First-principles data

Calculations on Na3SbS4 (sodium tetrathioantimonate) in I-43m (element: Na) with PBEsol, harmonic yield a lowest non-acoustic phonon frequency at Γ using the PBEsol functional (negative values denote imaginary modes) of 61 1/cm, a highest Γ-point phonon frequency without LO-TO splitting (PBEsol) of 366 1/cm, a PBEsol frequency of the softest cell-doubling mode (negative values denote imaginary modes) of -39 1/cm, a most negative phonon frequency (PBEsol, 0 if no imaginary modes) of -39 1/cm and a highest phonon frequency calculated with PBEsol of 384 1/cm.